formula  space group  system  method  remark  mean radial displacement of the defect's first coordination shell (positive outward) [Å]  maximum host-atom displacement [Å]
orthorhombic Hf<sub>3</sub>Zr<sub>3</sub>CN<sub>5</sub>  Pmm2, No. 25  neutral Hf vacancy defect (site 2 of 3), 24-atom cell  DFT (r2SCAN)  -  0.123  0.146
trigonal Ca<sub>3</sub>Fe<sub>3</sub>Si<sub>2</sub>SbO<sub>14</sub>  P321, No. 150  neutral Si vacancy defect, 46-atom cell  DFT (r2SCAN)  not the ground state; doubtful  0.250  0.582
monoclinic mercury oxide (HgO)  C2/c, No. 15  neutral O vacancy defect, 36-atom cell  r2SCAN+D3(BJ)  -  -0.294  0.367
tetragonal Mo-Ni-Al compound Mo<sub>2</sub>NiAl<sub>5</sub>  P4/mmm, No. 123  neutral Ni vacancy defect, 32-atom cell  DFT-PBEsol  -  0.001  0.015
TaCo4Ag  F-43m  neutral Ta vacancy, 24-atom cell  DFT-PBEsol  -  0.000  0.099
tetragonal ordered YIn<sub>1.5</sub>Al<sub>1.5</sub>N<sub>4</sub>  P-4, No. 81  neutral Y vacancy defect (site 2 of 2), 32-atom cell  hybrid DFT (HSE06)  -  0.102  0.106
TiVAl2  I4/mmm  neutral Al vacancy, 36-atom cell  DFT (r2SCAN)  -  -0.017  0.068
Ta2V3Ni  R-3m  neutral Ta-on-V antisite, 24-atom cell  DFT (r2SCAN)  -  0.072  0.095
monoclinic ordered Mg<sub>0.25</sub>Cd<sub>0.375</sub>Zn<sub>0.375</sub>O  Pm, No. 6  neutral O vacancy defect (site 2 of 8), 32-atom cell  hybrid DFT (HSE06)  -  -0.082  0.380
monoclinic CdBiS<sub>2</sub>Cl  C2/m, No. 12  neutral antisite Bi on the Cd sublattice (next to 6 S), 30-atom cell  DFT (r2SCAN)  -  0.087  0.143
Ca5Mg  P4/mmm  neutral Mg vacancy, 24-atom cell  DFT (r2SCAN)  -  -0.039  0.066
cubic Ba<sub>2</sub>CuPoO<sub>6</sub>  Fm-3m, No. 225  neutral antisite Cu on the Po sublattice, 40-atom cell  DFT (r2SCAN)  -  -0.055  0.138
trigonal ordered Ge<sub>0.75</sub>Si<sub>0.25</sub>  P3, No. 143  neutral Si vacancy defect (site 1 of 3), 72-atom cell  DFT (r2SCAN)  -  -0.208  0.226
tetragonal Mo-Sn compound MoSn<sub>5</sub>  I4/mcm, No. 140  neutral Mo vacancy defect, 24-atom cell  DFT (r2SCAN)  -  -0.020  0.164
SrBiO3  R3  neutral Sr vacancy (site 1 of 2), 30-atom cell  DFT (r2SCAN)  -  0.276  0.369
NaAg3ZrSe4  P-43m  neutral Se vacancy, 36-atom cell  DFT (r2SCAN)  -  -0.511  0.992
tetragonal ordered In<sub>0.125</sub>Ga<sub>0.5</sub>Al<sub>0.375</sub>P  P-4m2, No. 115  neutral antisite In on the Al sublattice (site 2 of 2), 32-atom cell  DFT (r2SCAN)  -  0.135  0.138
orthorhombic lanthanum gold sulfide (LaAuS<sub>2</sub>)  Pbcm, No. 57  neutral La vacancy defect, 32-atom cell  DFT (r2SCAN)  -  -0.076  0.434
hexagonal Sr<sub>7</sub>H<sub>12</sub>Br<sub>2</sub>  P-6, No. 174  neutral H vacancy defect (14-fold site), 63-atom cell  hybrid DFT (HSE06)  -  0.015  0.061
tetragonal Ti-Rh-Cu compound Ti<sub>2</sub>Rh<sub>9</sub>Cu  P4/mmm, No. 123  neutral Rh vacancy defect (site 1 of 4), 48-atom cell  DFT (r2SCAN)  -  -0.024  0.033
rhombohedral yttrium scandium oxide (YScO<sub>3</sub>)  R3, No. 146  neutral O vacancy defect (site 1 of 2), 30-atom cell  hybrid DFT (HSE06)  -  0.036  0.072
trigonal barium tin telluride (Ba<sub>2</sub>SnTe<sub>3</sub>)  P-3m1, No. 164  neutral Ba vacancy defect, 24-atom cell  hybrid DFT (HSE06)  doubtful: the cell, or its vacuum, may be too small for this result  0.232  0.338
orthorhombic Pt-Cu-Al compound Pt<sub>2</sub>CuAl<sub>6</sub>  Immm, No. 71  neutral antisite Al on the Cu sublattice, 36-atom cell  DFT (r2SCAN)  -  0.121  0.122
orthorhombic Si<sub>8</sub>CGe<sub>7</sub>  Pmm2, No. 25  neutral Si vacancy defect (site 2 of 6), 32-atom cell  DFT (r2SCAN)  -  -0.208  0.526